DFT results

1. FePd4Mg5 (space group P4/mmm): rMGGAC spin polarization ratio near the Fermi energy -18.30 %, largest atomic spin magnetic moment 3.120 μ_B
2. Zn4NiPt5 (space group P4/mmm): SCAN (remark: doubtful) spin polarization ratio near the Fermi energy -31.13 %
3. infinite-layer FeCaO2 (space group P4/mmm), at p = 4 GPa: GGA-PBEsol spin polarization ratio near the Fermi energy -56.14 %, largest atomic spin magnetic moment 2.552 μ_B
4. Ga2Ti6C (space group Fm-3m): BLYP (remark: doubtful: the smearing may have much effect on the result) spin polarization ratio near the Fermi energy -7.12 %, largest atomic spin magnetic moment 0.129 μ_B